Computed values

* AlZr4N3 (P63/mmc): GGA-PBEsol shear modulus 123 GPa, Young's modulus 303 GPa